AgZnAl (P3m1, trigonal) by r2SCAN -> number of electrons in occupied 4d states per Ag atom 9.8, normalized first moment of the occupied Ag 4d projected density of states about E_F -5.65 eV, number of electrons in occupied 3d states per Zn atom 10, normalized first moment of the occupied Zn 3d projected density of states about E_F -7.80 eV, number of electrons in occupied 3p states per Al atom 2.3, normalized first moment of the occupied Al 3p projected density of states about E_F -4.41 eV
Y2InGe2 (Cmmm, orthorhombic) by r2SCAN -> number of electrons in occupied 4s states per Ge atom 1.3, normalized first moment of the occupied Ge 4s projected density of states about E_F -9.22 eV, number of electrons in occupied 4p states per Ge atom 2.9, normalized first moment of the occupied Ge 4p projected density of states about E_F -3.54 eV
UPtGa5 (P4/mmm, tetragonal) by r2SCAN -> number of electrons in occupied 6d states per U atom 3.1, normalized first moment of the occupied U 6d projected density of states about E_F -3.64 eV, number of electrons in occupied 5f states per U atom 3.0, normalized first moment of the occupied U 5f projected density of states about E_F -0.92 eV, number of electrons in occupied 5d states per Pt atom 8.8, normalized first moment of the occupied Pt 5d projected density of states about E_F -4.61 eV
Zr4Co7Ge6 (Im-3m, cubic) by r2SCAN -> number of electrons in occupied 4p states per Ge atom 3.0, normalized first moment of the occupied Ge 4p projected density of states about E_F -3.88 eV
LaMgPt (P21/m, monoclinic) by r2SCAN -> number of electrons in occupied 5d states per La atom 2.4, normalized first moment of the occupied La 5d projected density of states about E_F -2.43 eV, number of electrons in occupied 4f states per La atom 0.2, normalized first moment of the occupied La 4f projected density of states about E_F -2.08 eV, number of electrons in occupied 5d states per Pt atom 9.1, normalized first moment of the occupied Pt 5d projected density of states about E_F -3.47 eV
Ag2Ga3Al4 (C2/m, monoclinic) by r2SCAN -> number of electrons in occupied 4d states per Ag atom 9.7, normalized first moment of the occupied Ag 4d projected density of states about E_F -5.78 eV, number of electrons in occupied 4s states per Ga atom 1.2, normalized first moment of the occupied Ga 4s projected density of states about E_F -5.77 eV, number of electrons in occupied 4p states per Ga atom 2.1, normalized first moment of the occupied Ga 4p projected density of states about E_F -4.36 eV
Sr2Ni3PtSb4 (P-4m2) by r2SCAN -> number of electrons in occupied 3d states per Ni atom 9.0, normalized first moment of the occupied Ni 3d projected density of states about E_F -1.77 eV, number of electrons in occupied 5d states per Pt atom 9.2, normalized first moment of the occupied Pt 5d projected density of states about E_F -3.49 eV, number of electrons in occupied 5s states per Sb atom 1.7, normalized first moment of the occupied Sb 5s projected density of states about E_F -9.89 eV
C7H9NO6S (P-1) by r2SCAN+rVV10 -> number of electrons in occupied 2p states per N atom 4.0, normalized first moment of the occupied N 2p projected density of states about the VBM -7.12 eV, number of electrons in occupied 3p states per S atom 1.3, normalized first moment of the occupied S 3p projected density of states about the VBM -6.30 eV